- tetragonal Ag₂HgGeTe₄ (I-42m): DFT-PBEsol volume 31.3 A^3/atom
- monoclinic ordered Hf₀.₅Zr₂.₅N (C2): hybrid DFT (HSE06) calculated VBM–CBM gap 0.00 eV
- tetragonal VCuAu₂ (I-4m2): DFT-PBEsol (remark: not the ground state) bulk modulus K 166 GPa
- VPt (Pm-3m), on the lattice of VRu: DFT (r2SCAN) largest local spin magnetic moment μ_spin 1.959 μB